tetragonal BaCu2S2 [I41/amd, tetragonal], light: 405, lifetime: 1, gap: HSE06, bands: semilocal by HSE06, with r2SCAN's spin-orbit correction => calculated absorber band gap in the cell 2.71 eV; vs experimental value: BaCu2S2 (phase not stated): band gap 2.3 eV
MgCd3S4 [I-42m], light: 450, lifetime: 1, gap: HSE06, bands: semilocal by HSE06, with r2SCAN's spin-orbit correction => calculated absorber band gap in the cell 2.65 eV
MgZn2BeTe4 [I-4], light: 450, lifetime: 1, gap: HSE06, bands: semilocal by HSE06, with r2SCAN's spin-orbit correction => calculated absorber band gap in the cell 2.51 eV
orthorhombic CuZnGaSe2S [C222, orthorhombic], light: 638, lifetime: 1, gap: HSE06, bands: semilocal by HSE06, with r2SCAN's spin-orbit correction => calculated absorber band gap in the cell 1.64 eV
hexagonal KCuS [P63/mmc, hexagonal] by HSE06, without spin-orbit coupling => calculated absorber band gap in the cell 1.73 eV
tetragonal Cu4In2GaAlS8 [P-4, tetragonal], light: 638, lifetime: 1, gap: HSE06, bands: semilocal by HSE06, with r2SCAN's spin-orbit correction => calculated absorber band gap in the cell 1.85 eV
monoclinic TeS2 (tellurium disulfide) [C2, monoclinic], light: 520, lifetime: 1, gap: HSE06, bands: semilocal by HSE06, with r2SCAN's spin-orbit correction => calculated absorber band gap in the cell 1.77 eV
wurtzite-derived cadmium germanium nitride by HSE06, with r2SCAN's spin-orbit correction => calculated absorber band gap in the cell 2.31 eV
zincblende GeSi by HSE06, with r2SCAN's spin-orbit correction => calculated absorber band gap in the cell 1.04 eV; vs experimental value: Si0.5Ge0.5 (alloy, amorphous): optical gap 1.45 eV (film, hydrogenated a-Si,Ge:H, about 50 at.% Ge, glow discharge, Tauc plot)
ZnInAlAs2Te [Cm], light: sun, lifetime: 1, gap: HSE06, bands: semilocal by HSE06, with r2SCAN's spin-orbit correction => calculated absorber band gap in the cell 1.55 eV
Pb11Mg18O40 [C2/m], light: lamp, lifetime: 1, gap: HSE06, bands: semilocal by HSE06, with r2SCAN's spin-orbit correction => calculated absorber band gap in the cell 1.92 eV
monoclinic KNa2AcBi2Se6 [C2/m, monoclinic], light: 520, lifetime: 1, gap: HSE06, bands: semilocal by HSE06, with r2SCAN's spin-orbit correction => calculated absorber band gap in the cell 2.00 eV